Compound  Symmetry  Functional  Elastic shear modulus [GPa]  Elastic modulus (E) [GPa]
NaFe(CO3)(SeO3)  R3  r²SCAN+U  39  97
ScCoSi2  Cmcm  r2SCAN meta-GGA  50  133
CoNiBeSi  P4mm  r2SCAN meta-GGA  105  271
Bi2Ni9Se2S6  Pmmm  r2SCAN meta-GGA  48  127